{"compound": "Ru (0001), bare", "system": "tetrakis(ethylmethylamido)hafnium adsorbed on a full inhibitor layer of acetylacetone (enol) (bound by Hacac → C5H7O2* + ½ H2; 2.5 per nm²), less one molecule per cell,, 1.57 nm² periodic slab model", "method": "r2SCAN+rVV10", "shortest distance from the molecule's H to the surface's Ru [Å]": 2.14, "height of the precursor's Hf above the undisturbed layer's top heavy atom [Å]": 2.9, "net Bader charge of the adsorbed molecule [e]": 0.10}